Calculated properties

WTaS2Se2 in P3m1 (biaxially strained by +3% in the (0001) plane) was studied in HLE17, where its DOS near EF (about ±0.2 eV) equals 0.534 states/eV per atom.
Within DFT-LDA, InAuTe4 in C2/m (biaxially strained by +3% in the (001) plane) is found to have a computed VBM–CBM gap of 0.00 eV.
Sc3Cu3SiSe8 in P-4 was studied in HSE, where its mass density equals 4.349 g/cm^3, its nearest-neighbor distance averaged over all atoms equals 2.429 Å, its a equals 5.812 Å, its c-axis lattice parameter equals 11.14 Å and its avg. NN distance at the Sc site (4 neighbors) equals 2.577 Å.
TiK3NaS4 in P-43m was studied in LAK, where its volume equals 45.1 A^3/atom.
Sc2O2S in P6_3/mmc was studied in r²SCAN (remark: without LO-TO splitting), where its ω_max(Γ) equals 621 1/cm.
ordered Zn0.2Hg0.8Se0.8Te0.2 in I-4m2 was studied in HISS, where its computed smallest valence-to-conduction band gap at the same k-point equals 0.349 eV and its hole effective mass (harmonic mean over directions) equals 0.091 m_e.
AlBiSb2S6 in R3m was studied in M08-HX, where its computed VBM–CBM gap equals 3.21 eV.
Within r²SCAN, V2B3 in Cmcm (biaxially strained by -1% in the (001) plane) is found to have a d_max from B to its first coordination shell of 1.756 Å and an out-of-plane strain ε⊥ for the (001) orientation of 0.362 %.